Calculated properties

At the HSE level, monoclinic BaSn₂O₅ in C2/m shows a calculated band gap of 2.97 eV.

According to r²SCAN, monoclinic InAl₂P₃ in C2/m (at a pressure of 1.5 GPa) has a lattice constant a of 13.46 Å, a lattice constant b of 3.915 Å, a lattice constant c of 11.26 Å, a density of 3.280 g/cm³, a mean distance to the nearest neighbour of 2.312 Å and a shortest distance from In to its first shell of neighbours of 2.543 Å.